First-principles data

crystal  space group  method  result
Ga4AuPt2  C2/m, No. 12  r2SCAN meta-GGA  CIELAB lightness L* 77; a* 3; b* coordinate in CIELAB colour space 5; C* 6
Ni3Se4O10Cl2  C2/m, No. 12  r2SCAN+U  opposite-spin valence band edge below the VBM 0.16 eV; width of the fully spin-polarized energy window above the CBM 0.09 eV
Zn2Ag5Ca  Immm, No. 71  r2SCAN meta-GGA  volume-specific absorption cross-section σ_abs/V of a small sphere in H₂O (400–700 nm) 27 μm²/μm³; volume-specific absorption cross-section σ_abs/V of a small sphere in H₂O (700–1350 nm) 2.1 μm²/μm³
SnAgYS3  P2_1/m, No. 11  r2SCAN + spin-orbit coupling  valence-band spin-splitting energy 0.00 meV; k-linear spin-splitting coefficient of the valence band 0.00 eV Å; conduction-band spin splitting 0.00 meV; conduction-band spin-splitting coefficient α 0.00 eV Å
CeNiP2O8  P-3m1, No. 164  r2SCAN+U  number of electrons in occupied 3p states per P atom 1.0; mean energy of the filled phosphorus 3p states measured from the valence band edge -5.05 eV; number of electrons in occupied 2p states per O atom 5.0; mean energy of the filled oxygen 2p states measured from the valence band edge -2.82 eV
Ga2Rh3Ta  P4/mmm, No. 123  r2SCAN meta-GGA  average QTAIM charge of Ta 1.17 e; average QTAIM charge of Rh -0.82 e; average QTAIM charge of Ga 0.64 e
CsLa2AgSe4  Cmcm  r2SCAN+rVV10 shifted to the HSE06 gap  computed absorption onset relative to the band gap 0.92 eV; threshold energy for direct absorption of 10 per micrometer 3.25 eV; α_dir(589 nm) 0.00 per μm; ideal solar cell efficiency η (thickness L = 0.5 μm, direct absorption) 9.3 %
Al2InRbBr8  R-3, No. 148  r2SCAN+rVV10  energy above the ground-state hull 8 meV per atom; cohesive energy per atom 3.25 eV/atom; ρ 3.65 g/cc
RuSr3N3  P6_3/m, No. 176  r2SCAN meta-GGA  strontium electric field gradient (Vzz) 6.47 ×10²¹ V/m²; η of the EFG at Sr 0.16; magnitude of CQ(Sr) 47.7 MHz; highest NQR transition frequency for Sr 7.94 MHz; ruthenium electric field gradient (Vzz) 3.72 ×10²¹ V/m²; η of the EFG at Ru 0.00
PaPbTl2Br8  P2/m, No. 10  r2SCAN+rVV10  electron density-of-states effective mass 7.7 m0; conduction band effective density of states Nc at 300 K 5.3e+20 cm⁻³; spacing of the two lowest conduction bands in the spin channel of the CBM 0.00 eV; separation between the spin-up and spin-down conduction band minima 0.34 eV; hole DOS mass mdh 16 m0; effective density of states in the valence band at 300 K 1.6e+21 cm⁻³
Sn3AsSCl  P21/m  r2SCAN+rVV10  arsenic electric field gradient (Vzz) 3.62 ×10²¹ V/m²; η of the EFG at As 0.61; magnitude of CQ(As) 27.2 MHz; highest NQR transition frequency for As 14.4 MHz; sulfur electric field gradient (Vzz) 2.87 ×10²¹ V/m²; η of the EFG at S 0.89
Y8As3PTe4  R-3m, No. 166  r2SCAN+rVV10  computed energy gap 0.00 eV